formula  system  method  remark  quadrupole coupling eQVzz/h of ⁷⁵As [MHz]  net spin on the atom (in its Voronoi cell) [electrons]
zincblende gallium monoarsenide  missing arsenic atom neighboring gallium-site silicon, charge +1, spin 1/2, about Cs symmetry, nucleus: As with 4 Ga at 2.44 to 2.50 Å, 6.13 Å from the atom with the most spin, mean of 2 alike  PBEsol on HSE06 geometries  this charge is never the stable one  28.9  0.031